r2SCAN gives lithium copper scandium fluoride (LiCuScF6) (space group P42nm) a net moment of 0.00 μB per atom.
r2SCAN+rVV10 gives C10H12F6FeN4O6S2 (space group P-1) a net moment of 0.10 μB per atom.
r2SCAN+U predicts that sodium lithium cerium chloride (NaLi2CeCl6) (space group R3) has a net moment of 0.10 μB per atom.
r2SCAN predicts that lithium rhodium oxide (Li7RhO6) (space group R3) has a net moment of 0.14 μB per atom.
r2SCAN predicts that intermetallic Cr2CoNi9 (space group P4/mmm) has a net moment of 1.05 μB per atom.
r2SCAN gives Li2Cu2O(SO4)2 (space group P42) a net moment of 0.00 μB per atom.
r2SCAN predicts that Ni4IrPt3 (space group C2/m) has a net moment of 0.68 μB per atom.
r2SCAN+U+rVV10 gives potassium thallium titanium bromide (KTl2TiBr6) (space group P-1) a net moment of 0.10 μB per atom.